gas-phase negative ion formation via e⁻ + NbFCl3 → NbFCl2 + Cl⁻
functional: PBE0-D3(BJ)//ωB97X-D3(BJ)
remark: not checked against measurements
thermochemical threshold energy at 0 K: 0.53 eV

aqueous GeH(GeH3)(SiH3)-SiH3 + HF reaction (Ge–Si cleavage, SiGe cluster model), 3 extra explicit H2O, [etchant] = 1 M, direct route, no adduct
functional: ωB97M-V/SMD//B3LYP-D4
remark: this method missed its lab check
Gibbs energy of the reactant complex relative to the separated reactants (25 °C): 29.7 kJ/mol
Gibbs energy of the transition state relative to the separated reactants (Ge-F forms, Ge-Si breaks and 3 H transfers, 25 °C): 178.9 kJ/mol
Gibbs energy of the product complex relative to the separated reactants (25 °C): 28.0 kJ/mol

an isolated pair of neutral Ca and Y atoms, lowest electronic state found, spin-unrestricted
functional: scalar-relativistic CCSD(T)
remark: unlike r2SCAN's
net number of unpaired spins (0.7 Å apart): 1
net number of unpaired spins (0.8 Å apart): 1
net number of unpaired spins (2 Å apart): 1
net number of unpaired spins (2.6 Å apart): 3
net number of unpaired spins (2.8 Å apart): 3

formation of H⁺ and SbHF by cleavage of the rearranged molecular ion SbH2F⁺ in the gas phase
functional: ωB97M-V//ωB97X-D3(BJ)
remark: not checked against measurements
dissociation energy at 0 K: 6.85 eV

the aqueous cleavage of the Si-N bond of SiF3-NHSiH3 (a cluster model of silicon nitride) by OH⁻ with N(CH3)4⁺, 3 further explicit waters, etchant at 1 mol/L, its parts already together, associative path
functional: r2SCAN-D4/SMD//B3LYP-D4
remark: this method missed its lab check; in ωB97M-V/SMD it lies below a neighboring minimum, so is no barrier from that side
Gibbs energy of the third transition state relative to the separated reactants (H transfer, 25 °C): -38.6 kJ/mol
Gibbs energy of the fourth transition state relative to the separated reactants (Si-N breaks, 25 °C): -41.3 kJ/mol

acid ionization [TiO(HPO4)(H2O)4](aq) ⇌ H⁺(aq) + [Ti(HPO4)(OH)3(H2O)2]⁻(aq), ligand, in any protonation state: phosphate
functional: ωB97M-V/SMD//B3LYP-D4 with 12 explicit outer waters
remark: this method missed its lab check; the method's mean absolute error on like measurements is 1.6 log units
pKa at 25 °C: 2.0
standard Gibbs energy of reaction at 25 °C: 11.7 kJ/mol

hydrogen impurity at the (10-11)[1-210] symmetric tilt boundary in hexagonal close-packed ruthenium, 1 solute atom per 0.66 nm²
functional: r2SCAN
remark: not checked against measurements
free-surface segregation energy from an interstitial site in bulk Ru (negative if bound) (solute at its most stable site on either fracture surface): -1.02 eV

the reaction AlCpI* → Al(Cp)* + I* on Al/Ir-terminated IrAl(110)
functional: harmonic transition-state theory on r2SCAN+rVV10//rev-vdW-DF2
remark: the same calculation in rev-vdW-DF2 missed its lab check on barriers; the saddle has no imaginary mode on a rigid slab; close to its periodic image, so may depend on the cell's size
log10 of the forward rate constant in s⁻¹ (200 °C): 5.2
log10 of the forward rate constant in s⁻¹ (300 °C): 6.4
log10 of the forward rate constant in s⁻¹ (400 °C): 7.3
log10 of the backward rate constant in s⁻¹ (300 °C, per site at unit coverages): 4.9

a-InGaZnO (In:Ga:Zn = 1:1:2), O atom (bonded to 2 In and 2 Zn at 2.03 to 2.21 Å), defect-free, melt-quenched sample 1
functional: HSE06 on r2SCAN geometries
remark: such values missed their lab check; a learned potential made the glass
quadrupole coupling C_Q of ¹⁷O: 4.73 MHz

freestanding (001)-oriented Hf0.5Zr0.5O2 thin film 6 cation layers thick, cut from the ferroelectric orthorhombic Pca2_1 phase, polar axis c, Hf and Zr in alternate planes, with 1 × (3 O replaced by 2 N) on each face per 26 Å² cell, faces named by its polarization as cut
functional: r2SCAN+rVV10
remark: not checked against measurements; the film left that phase as it relaxed, and what it became depends on the search
mean bond length of N bound to 4 cations (at the polarization's positive face): 2.16 Å
mean Bader charge of N bound to 4 cations (at the polarization's positive face): -1.73 e
mean bond length of O bound to 2 cations (at the polarization's positive face): 2.02 Å
mean Bader charge of O bound to 2 cations (at the polarization's positive face): -1.30 e

non-crystalline In2O3, In atom (bonded to 6 O; 3.85 Å from the defect) at an O vacancy holding one H (charge -1; as H on metal; the missing O was bonded to 3 In; nearest metals In at 1.4 Å, In at 1.9 Å, In at 2.3 Å, In at 3.1 Å and In at 3.8 Å)
functional: r2SCAN
remark: not checked against measurements; a learned potential made the glass; metals trap two of the electrons, and in HSE06 such forms are almost never as stable as charge +1; without the cell's charged background, about 0.2 eV higher per unit of positive charge; with the core hole its sign may differ
initial-state In 1s binding-energy shift (relative to its element's mean in the defect-free film): -0.12 eV
initial-state In 1s binding-energy shift (relative to the same atom without the defect): 0.06 eV

thermal ABC-type ALD of NiSi2 (A = NiCl2, B = SiH4, C = H2) on Si-terminated NiSi2(111), doses: 10 Pa for 2 s then 100 Pa for 10 s then 100 Pa for 10 s, with 5 s purges
functional: a mean-field microkinetic model on optB88-vdW//rev-vdW-DF2 (worse than guessing on published processes)
remark: this model missed its lab check; growth from the precursor alone may be false; some by-products' volatility is assumed; saturation is unsure, as dense layers rebuild the surface; no growth of NiSi2; that may be false, as this functional puts deposition too far uphill
net Ni growth per cycle (100 °C): 0.00 atoms/nm²
net Si growth per cycle (100 °C): 0.00 atoms/nm²
net Ni growth per cycle (200 °C): 0.15 atoms/nm²
net Si growth per cycle (200 °C): 0.058 atoms/nm²

Ge-I, manganese substitutional, total magnetic moment 4 μB for q = -1 and 5 μB for q = -2
functional: HISS
remark: such barriers missed their lab check, and real ones can be far lower
classical capture barrier from the configuration-coordinate curves (electron capture at charge -1): 0.70 eV
Marcus capture barrier (electron capture at charge -1): 0.94 eV
Marcus capture barrier (hole capture at charge -2): 0.45 eV

non-crystalline In-Ga oxide of metal composition In:Ga = 1:5, O atom (bonded to 1 In and 2 Ga at 1.80 to 2.22 Å), defect-free, melt-quenched sample 1
functional: r2SCAN with semicore states
remark: such values missed their lab check; a learned potential made the glass
quadrupole coupling C_Q of ¹⁷O: 5.61 MHz

a-InGaZnO4 (cooling rate 3 K/ps), In atom (neighbours O at 2.04, 2.11, 2.20 and 2.27 Å; nearest metal In at 3.09 Å; 2.08 Å from the defect) with the most spin in its sphere at an O vacancy (charge +1; the missing O was bonded to 3 In; nearest metals In at 2.1 Å, In at 2.2 Å, In at 2.3 Å, Zn at 2.9 Å and Ga at 3.4 Å)
functional: HSE06 on r2SCAN geometries
remark: not checked against measurements; a learned potential made the glass; this method's Ga and In couplings were 30 to 70% too small in two measured radicals; the isotropic part lacks core polarization; this form is never the stable one in HSE06
isotropic ¹¹⁵In hyperfine coupling: 2753 MHz
principal ¹¹⁵In hyperfine value (smallest in size): 2695 MHz
principal ¹¹⁵In hyperfine value (middle in size): 2698 MHz
principal ¹¹⁵In hyperfine value (largest in size): 2865 MHz

alpha-Al2O3 [R-3c, #167], arsenic substituting for aluminum, charge -1, spin 1/2, about C3 symmetry, nucleus: As with 3 O at 1.98 Å, part of the defect and with the most spin
functional: r2SCAN on HSE06 geometries
quadrupole coupling eQVzz/h of ⁷⁵As: -376 MHz
net spin on the atom (in its Voronoi cell): 0.640 electrons

[Pb(NH3)5]²⁺(aq) + NH3(aq) ⇌ [Pb(NH3)6]²⁺(aq)
functional: PBE0-D3(BJ)/SMD//B3LYP-D4 with no outer waters
remark: the same calculation in ωB97M-V/SMD missed its lab check; the method's mean absolute error on like measurements is 8.8 log units
log10 of the binding constant at 25 °C: -2.9

c-Si, bismuth-vacancy pair (Bi(Si)–V(Si)), total magnetic moment 1 μB for q = 0 and 2 μB for q = -1
functional: r2SCAN
remark: the spin is unsure; may be a broken-symmetry spin state; such values missed their lab check
relaxation energy (charge 0, from the geometry of charge -1): 0.08 eV
Huang Rhys factor (charge 0, from the geometry of charge -1): 5.6
effective phonon energy (charge 0, along the 0/-1 configuration coordinate): 15 meV
relaxation energy (charge -1, from the geometry of charge 0): 0.07 eV
Huang Rhys factor (charge -1, from the geometry of charge 0): 5.4
effective phonon energy (charge -1, along the 0/-1 configuration coordinate): 14 meV

amorphous In-Ga-Zn oxide (In:Ga:Zn = 3:2:1), O atom (bonded to 3 In and 1 Zn; 2.48 Å from the defect) at interstitial H (charge -1; as H on metal; nearest metals Ga at 1.8 Å, In at 2.0 Å, Zn at 2.4 Å, In at 2.5 Å and Ga at 2.8 Å)
functional: HSE06 on r2SCAN geometries
remark: such values missed their lab check; a learned potential made the glass; usually not the lowest form at this charge; includes a lasting rearrangement of the glass
quadrupole coupling C_Q of ¹⁷O: -2.47 MHz

a-InGaZnO (In:Ga:Zn = 5:1:3), O atom (of a hydroxyl; neighbours Zn at 2.25 Å (which has 5 O), In at 2.33 Å (6 O), In at 2.48 Å (5 O); H at 0.969 Å; 0.97 Å from the defect) at interstitial H (charge +1; as a hydroxyl; nearest metals Zn at 2.6 Å, In at 2.8 Å, Zn at 2.8 Å, In at 2.9 Å and Ga at 3.0 Å), broadened by 1 eV, energy scale aligned to the experimental peak of ZnO
functional: LAK with a full core hole on r2SCAN geometries
remark: not checked against measurements; a learned potential made the glass; includes a lasting rearrangement of the glass
peak cross-section of the O K-edge absorption (1st of 3 peaks): 1.42 Mb
peak cross-section of the O K-edge absorption (2nd of 3 peaks): 0.73 Mb
peak cross-section of the O K-edge absorption (3rd of 3 peaks): 0.43 Mb

gas-phase oxidative addition of H2 to RuCl4 to form RuH2Cl4
functional: transition-state theory with Eckart tunneling on ωB97M-V//ωB97X-D3(BJ)
remark: this method missed its lab check on rates; a ground state's spin is unsure; spin-contaminated; part of the path wasn't followed, so the barrier may be higher; a far lower saddle may exist; may be far slower at low pressure
log10 of the reaction probability per collision (100 °C, high-pressure limit): -19.5
log10 of the reaction probability per collision (200 °C, high-pressure limit): -15.9
log10 of the reaction probability per collision (300 °C, high-pressure limit): -13.6
log10 of the reaction probability per collision (400 °C, high-pressure limit): -11.9

an isolated pair of neutral Mo and Cd atoms, lowest electronic state found, spin-unrestricted
functional: scalar-relativistic MP2
remark: unlike r2SCAN's
net number of unpaired spins (1.4 Å apart): 2
net number of unpaired spins (1.5 Å apart): 2

Ir(acac)3 adsorbed on Ir(111) precovered with 7.4 Si per nm², 1.61 nm² cell, acac: acetylacetonate
functional: r2SCAN+rVV10//rev-vdW-DF2
remark: the same calculation in rev-vdW-DF2 missed its lab check on clean surfaces
adsorption energy (negative if bound): -2.76 eV
change in adsorption energy from the clean surface (positive if weaker): 0.30 eV

non-crystalline Ga-Zn oxide of metal composition Ga:Zn = 1:1, Ga atom (bonded to 4 O; 3.27 Å from the defect) at an O vacancy holding one H (charge -1; as H on metal; the missing O was bonded to 2 Ga and 1 Zn; nearest metals Ga at 1.9 Å, Zn at 1.9 Å, Ga at 2.4 Å, Zn at 3.2 Å and Ga at 3.3 Å)
functional: r2SCAN
remark: not checked against measurements; a learned potential made the glass; metals trap two of the electrons, and in HSE06 such forms are almost never as stable as charge +1; without the cell's charged background, about 0.2 eV higher per unit of positive charge; with the core hole its sign may differ
initial-state Ga 1s binding-energy shift (relative to its element's mean in the defect-free film): -0.27 eV
initial-state Ga 1s binding-energy shift (relative to the same atom without the defect): -0.45 eV